Simulation summary

* SrGa2 (P6/mmm), -0.8% uniaxial strain along [1-100]: PBE DOS near E<sub>F</sub> (about ±0.2 eV) 0.435 states/eV per atom, Fermi velocity averaged over the Fermi surface 5.595 10⁵ m/s
* ScAgTe<sub>2</sub> (P4/mmm), under 1 GPa: r²SCAN DOS near E<sub>F</sub> (about ±0.2 eV) 0.349 states/eV per atom, Fermi velocity averaged over the Fermi surface 4.901 10⁵ m/s
* HfTaC<sub>2</sub> (P-6m2), at the lattice parameters of TaNbC<sub>2</sub>: PBE DOS near E<sub>F</sub> (about ±0.2 eV) 0.269 states/eV per atom, Fermi velocity averaged over the Fermi surface 6.300 10⁵ m/s
* ZnPtSr (Ima2): RPBE DOS near E<sub>F</sub> (about ±0.2 eV) 0.428 states/eV per atom
* NaTl-type InLi: rSCAN DOS near E<sub>F</sub> (about ±0.2 eV) 0.180 states/eV per atom, Fermi velocity averaged over the Fermi surface 5.799 10⁵ m/s
* Zr3Cu4Ge2 (P-62m), +1% uniaxial strain along [1-100]: PBEsol DOS near E<sub>F</sub> (about ±0.2 eV) 0.377 states/eV per atom, elastic strain energy 0.736 meV/atom, σ (uniaxial, tension positive) 1.601 GPa
* InHf<sub>2</sub>C MAX phase, (0001) plane strained biaxially by +1.5%: PBE DOS near E<sub>F</sub> (about ±0.2 eV) 0.252 states/eV per atom, elastic strain energy 7.573 meV/atom, direction-averaged in-plane stress σ<sub>ip</sub> (positive for tension) 4.456 GPa
* epsilon-TiH2 (I4/mmm): LDA DOS near E<sub>F</sub> (about ±0.2 eV) 0.440 states/eV per atom
* MnP-type NiSi (Pnma), -1% [010] uniaxial strain: LDA (VWN) DOS near E<sub>F</sub> (about ±0.2 eV) 0.260 states/eV per atom
* MnVAs (P4/nmm), (100) plane strained biaxially by +2.25%: PBE (remark: doubtful: the cells may differ in a second way, such as a distortion that only some of them made, so their differences needn't come from the stated change) DOS near E<sub>F</sub> (about ±0.2 eV) 1.057 states/eV per atom, spin polarisation near the Fermi level -0.66 %, largest on-site spin moment 2.551 Bohr magnetons
* InNi<sub>2</sub>Sb (Pmn2<sub>1</sub>), -3% [001] uniaxial strain: PBEsol DOS near E<sub>F</sub> (about ±0.2 eV) 0.452 states/eV per atom, elastic strain energy 2.262 meV/atom
* GaCuO<sub>2</sub> (I4mm), under 8 GPa: r²SCAN+D3(BJ)-ATM (remark: doubtful: the average over energy may be far from the value at the Fermi level itself, and can even change the other way) DOS near E<sub>F</sub> (about ±0.2 eV) 0.318 states/eV per atom